pyrochlore In2Si2O7 by r2SCAN -> position of the strongest Raman peak 638 cm^-1, percentage of the total Raman spectral area in the strongest line 56, scattering efficiency of the strongest Raman-active phonon 50 ×10⁻⁹ per cm per sr, spectrally integrated Raman efficiency (all bands) 88 ×10⁻⁹ per cm per sr, ⟨ε_∞⟩ 3.89
BaZr2F10 (C2/c) by r2SCAN -> position of the strongest Raman peak 607 cm^-1, percentage of the total Raman spectral area in the strongest line 34, scattering efficiency of the strongest Raman-active phonon 33 ×10⁻⁹ per cm per sr, spectrally integrated Raman efficiency (all bands) 97 ×10⁻⁹ per cm per sr, ⟨ε_∞⟩ 2.32
SrCa(CO3)2 (Pmc21) by r2SCAN -> position of the strongest Raman peak 270 cm^-1, percentage of the total Raman spectral area in the strongest line 15, scattering efficiency of the strongest Raman-active phonon 22 ×10⁻⁹ per cm per sr, spectrally integrated Raman efficiency (all bands) 150 ×10⁻⁹ per cm per sr, ⟨ε_∞⟩ 2.69
ordered BeTe0.5S0.5 (I-42d) by r2SCAN -> position of the strongest Raman peak 504 cm^-1, percentage of the total Raman spectral area in the strongest line 54, scattering efficiency of the strongest Raman-active phonon 920 ×10⁻⁹ per cm per sr, spectrally integrated Raman efficiency (all bands) 1700 ×10⁻⁹ per cm per sr, ⟨ε_∞⟩ 6.17
NbOI3 (C2) by r2SCAN+rVV10 and r2SCAN -> position of the strongest Raman peak 65 cm^-1, percentage of the total Raman spectral area in the strongest line 23, scattering efficiency of the strongest Raman-active phonon 8600 ×10⁻⁹ per cm per sr, spectrally integrated Raman efficiency (all bands) 37000 ×10⁻⁹ per cm per sr, ⟨ε_∞⟩ 6.50
barite-type BaSeO4 by r2SCAN -> position of the strongest Raman peak 845 cm^-1, percentage of the total Raman spectral area in the strongest line 42, scattering efficiency of the strongest Raman-active phonon 200 ×10⁻⁹ per cm per sr, spectrally integrated Raman efficiency (all bands) 460 ×10⁻⁹ per cm per sr, ⟨ε_∞⟩ 2.93
HgZn2Te3 (Cc) by r2SCAN+rVV10 and r2SCAN -> position of the strongest Raman peak 127 cm^-1, percentage of the total Raman spectral area in the strongest line 23, scattering efficiency of the strongest Raman-active phonon 580 ×10⁻⁹ per cm per sr, spectrally integrated Raman efficiency (all bands) 2500 ×10⁻⁹ per cm per sr, ⟨ε_∞⟩ 9.30
PbZr3O8 (I-42m) by r2SCAN -> position of the strongest Raman peak 671 cm^-1, percentage of the total Raman spectral area in the strongest line 30, scattering efficiency of the strongest Raman-active phonon 890 ×10⁻⁹ per cm per sr, spectrally integrated Raman efficiency (all bands) 2900 ×10⁻⁹ per cm per sr, ⟨ε_∞⟩ 5.50
Ba2As6O11 (P1) by r2SCAN -> position of the strongest Raman peak 745 cm^-1, percentage of the total Raman spectral area in the strongest line 8, scattering efficiency of the strongest Raman-active phonon 87 ×10⁻⁹ per cm per sr, spectrally integrated Raman efficiency (all bands) 1100 ×10⁻⁹ per cm per sr, ⟨ε_∞⟩ 3.65
Zn2Sn2AsP3 (C2) by r2SCAN -> position of the strongest Raman peak 223 cm^-1, percentage of the total Raman spectral area in the strongest line 21, scattering efficiency of the strongest Raman-active phonon 4000 ×10⁻⁹ per cm per sr, spectrally integrated Raman efficiency (all bands) 20000 ×10⁻⁹ per cm per sr, ⟨ε_∞⟩ 11.18
BaSi2P2 (P42mc) by r2SCAN -> position of the strongest Raman peak 275 cm^-1, percentage of the total Raman spectral area in the strongest line 20, scattering efficiency of the strongest Raman-active phonon 1300 ×10⁻⁹ per cm per sr, spectrally integrated Raman efficiency (all bands) 6600 ×10⁻⁹ per cm per sr, ⟨ε_∞⟩ 9.70
BaSrMgTeO6 (F-43m) by r2SCAN -> position of the strongest Raman peak 753 cm^-1, percentage of the total Raman spectral area in the strongest line 66, scattering efficiency of the strongest Raman-active phonon 230 ×10⁻⁹ per cm per sr, spectrally integrated Raman efficiency (all bands) 350 ×10⁻⁹ per cm per sr, ⟨ε_∞⟩ 3.60
Ga2Al2GeO8 (C2/m) by r2SCAN -> position of the strongest Raman peak 845 cm^-1, percentage of the total Raman spectral area in the strongest line 22, scattering efficiency of the strongest Raman-active phonon 32 ×10⁻⁹ per cm per sr, spectrally integrated Raman efficiency (all bands) 140 ×10⁻⁹ per cm per sr, ⟨ε_∞⟩ 3.31
NiAs-type IrSn by r2SCAN -> position of the strongest Raman peak 160 cm^-1
delafossite CuGaO2 (R-3m) by r2SCAN -> position of the strongest Raman peak 371 cm^-1, percentage of the total Raman spectral area in the strongest line 95, scattering efficiency of the strongest Raman-active phonon 19 ×10⁻⁹ per cm per sr, spectrally integrated Raman efficiency (all bands) 20 ×10⁻⁹ per cm per sr, ⟨ε_∞⟩ 5.47
InTe (P-6m2) by r2SCAN+rVV10 and r2SCAN -> position of the strongest Raman peak 91 cm^-1, percentage of the total Raman spectral area in the strongest line 94, scattering efficiency of the strongest Raman-active phonon 22000 ×10⁻⁹ per cm per sr, spectrally integrated Raman efficiency (all bands) 24000 ×10⁻⁹ per cm per sr, ⟨ε_∞⟩ 8.55